DFT results

We ran RPBE on hcp Ru (11-22)[1-100] symmetric tilt grain boundary containing Ag (1 solute atom per 0.95 nm²) (remark: the same calculation in r2SCAN missed its lab check) and found that its impurity segregation energy from substitutional solution in bulk ruthenium, energetically most favourable site (negative if bound) is -0.45 eV.